formula  symmetry  case  functional  remark  D(E) averaged from about 0.4 eV below to about 0.4 eV above EF [states/eV per atom]
ordered Hf0.5Zr0.5N  P4/mmm  -  WC  -  0.300
GeIn2Te4  -  neutral germanium antisite on the indium site in a sheet, supercell size: 28 atoms  DFT-LDA  -  0.350
Zn-Al compound ZnAl  R-3m  substitutional silicon on the aluminum site, 1 in every 16 substituted  WC  -  0.337
Ni12Ge2AlSi  I4/mmm  -  DFT-LDA  doubtful  0.665
molybdenum mononitride (MoN)  P6_3/mmc  neutral molybdenum-site vacancy (site 2 of 2), supercell size: 32 atoms  optB88-vdW  -  0.398
WP  P-6m2  neutral W vacancy, 36-atom cell  DFT (PBE)  -  0.404
ordered W0.5Mo0.5B2  R3m  substitutional selenium on the boron site (site 2 of 4), 1 in every 16 substituted  DFT (PBEsol)  -  0.254
MgGa2P2 (magnesium gallium phosphide)  P6_3/mmc  -  DFT (PBEsol)  -  0.082